Calculated properties

With PBEsol+DMFT, we obtain for Ni3MnTe2Se2 (Cmm2) a highest long-lived on-site d-electron moment in the paramagnetic (PM) phase of 0.572 μ_B, a highest instantaneous on-site magnetic moment of the d electrons of 2.356 μ_B and a quasiparticle mass enhancement of 1.286. With DFT (PBEsol), we obtain for CuAuLa2 (Pmc2_1) a density of states within about 0.2 eV of the Fermi energy of 0.783 states/eV per atom. With BEEF-vdW, we obtain for PtCo6Rh (P-6m2) (remark: doubtful: it includes the strain energy of another functional's geometry) an enthalpy of formation of -0.01 eV/atom. With HSE06 hybrid DFT, we obtain for HgBe2CdS4 (I-42m) an enthalpy of formation of -0.73 eV/atom.